With r²SCAN, we obtain for CaGa2SiPN3 (space group Cm) (remark: doubtful: the cell and its end members may not have kept one structure) an energy of mixing from CaGa2SiN4 and CaGa2SiP4 in the I-42m structure of 106.4 meV/atom.